Crystal, Symmetry, System, Theory, Remark, Result, expt.
B₃PAsSb, Imm2, -, PBEsol+D3(BJ), -, directional harmonic mean hole mass ⟨1/mh*⟩⁻¹ 0.239 m_0, -
GeSi₃, P3m1, "uniaxial strain ∥ [0001]: -1.5%, transverse dimensions constant", r²SCAN, -, directional harmonic mean hole mass ⟨1/mh*⟩⁻¹ 0.217 m_0; energy difference ΔE with respect to the unstrained lattice 3.288 meV atom⁻¹; applied uniaxial stress (σ > 0 for tension) -3.374 GPa, -
zinc-blende ZnS, F-43m, at 7.5 GPa, GGA-PBE, -, directional harmonic mean hole mass ⟨1/mh*⟩⁻¹ 0.374 m_0, "ZnS (zincblende, F-43m) at ambient pressure: hole mass = 0.59 m_e (300 K)"
rhombohedral KNbO₃, -, -, r2SCAN+rVV10, doubtful, directional harmonic mean hole mass ⟨1/mh*⟩⁻¹ 1.670 m_0, -
GeC, R3̄m, uniaxial strain ε = +1.2% along [0001], RPBE, -, directional harmonic mean hole mass ⟨1/mh*⟩⁻¹ 0.277 m_0; energy difference ΔE with respect to the unstrained lattice 2.005 meV atom⁻¹; applied uniaxial stress (σ > 0 for tension) 4.254 GPa, -
rocksalt CaSe, Fm3̄m, uniaxial strain ε = +0.75% along [001], optB88-vdW, -, directional harmonic mean hole mass ⟨1/mh*⟩⁻¹ 0.397 m_0; energy difference ΔE with respect to the unstrained lattice 0.492 meV atom⁻¹; applied uniaxial stress (σ > 0 for tension) 0.794 GPa, -
zincblende AlAs, -, -, r²SCAN, -, directional harmonic mean hole mass ⟨1/mh*⟩⁻¹ 0.268 m_0, -
Sc₂GaN₃, I4/mmm, -, r²SCAN, -, directional harmonic mean hole mass ⟨1/mh*⟩⁻¹ 0.368 m_0, -
Al₂AsSb, P4̄m2, -0.75% biaxial strain parallel to (001), GGA-PBE, -, directional harmonic mean hole mass ⟨1/mh*⟩⁻¹ 0.200 m_0, -
sulvanite Cu₃NbSe₄, P4̄3m, -, WC, -, directional harmonic mean hole mass ⟨1/mh*⟩⁻¹ 0.579 m_0, -
GeSiC₂, R3m, +2.4% biaxial strain parallel to (0001), GGA-PBEsol, -, directional harmonic mean hole mass ⟨1/mh*⟩⁻¹ 0.368 m_0; VRH shear modulus G 140.6 GPa; modulus of elasticity (Hill average) 322.0 GPa; second-order elastic constant C11 363.2 GPa; second-order elastic constant C12 42.90 GPa, -
GaAlN₂, R3m, -1.6% biaxial strain parallel to (0001), GGA-PBE, -, directional harmonic mean hole mass ⟨1/mh*⟩⁻¹ 0.511 m_0, -
3C-SiC, F-43m, +3% biaxial strain in the (110) plane, DFT-LDA, -, directional harmonic mean hole mass ⟨1/mh*⟩⁻¹ 0.520 m_0; energy difference ΔE with respect to the unstrained lattice 31.66 meV atom⁻¹; average of the two in-plane principal stresses (tension taken as positive) 15.96 GPa, "unstrained SiC (3C, F-43m): hole mass = 0.45 m_e"
K₂NaRhF₆, Fm3̄m, -, LDA (VWN), -, directional harmonic mean hole mass ⟨1/mh*⟩⁻¹ 5.858 m_0, -
SnGeO4, Cmmm, -, MS2, -, directional harmonic mean hole mass ⟨1/mh*⟩⁻¹ 1.368 m_0, -
MgZnO2, P4/mmm, -1.2% biaxial strain in the (001) plane, PW91, doubtful, directional harmonic mean hole mass ⟨1/mh*⟩⁻¹ 0.943 m_0, -